Computed values

formula & system & method & remark & result \\
\hline
bare Ag(111) substrate & ordered monolayer of the amine C8H19N (R-NH2 → RNH2*, R = octyl), 3.97 molecules per nm², 2 per cell & optB88-vdW on rev-vdW-DF2 geometries & not checked against measurements; noisy by about 0.05 eV & work function of the uncoated surface 4.80 eV \\
a-Si2N2O with 1.7 NH2/nm², 3.4 OH/nm² and 3.4 NH/nm² & intact adsorbed BCl3, coverage 0.85 per nm² & r2SCAN on r2SCAN+rVV10 geometries & one small patch, and a learned potential made the glass; the surface is metastable, as it has a lower form; a bond of the surface opens & shift of the vacuum level by the adsorbate (relative to the adsorbate-free surface) 1.19 eV \\